DFT results

1. rhombohedral niobium gallium carbide [#166], (11-20) surface plane, 4.7 Å film: GGA-PBEsol DOS near E_F (about ±0.2 eV) 0.730 states/eV per atom
2. ZrTiCoPd [P4mm]: LDA DOS near E_F (about ±0.2 eV) 0.874 states/eV per atom, Fermi-surface average of v_F 2.892 10⁵ m/s